DFT results

Crystal; Case; Method; Remark; Core-level N 1s binding energy (from the vacuum level of the adsorbate-free surface, calibrated to one measured line) [eV]; Core-level N 1s binding-energy shift (relative to the substrate's own line) [eV]
β-Si3N4(0001) with 6.0 OH and 6.0 NH per nm²; "surface N atom (bonded to 2 H and 2 Si; donating 2 H bonds to O; 1.3 Å below the adsorbate-free surface's top heavy atom) beside intact adsorbed BF3, coverage 0.67 per nm²"; PBEsol ΔSCF on r2SCAN+rVV10 geometries; "its lab check passed, but had no case like this; the surface is metastable, as it has a lower form; a bond of the surface opens"; 405.32; 2.40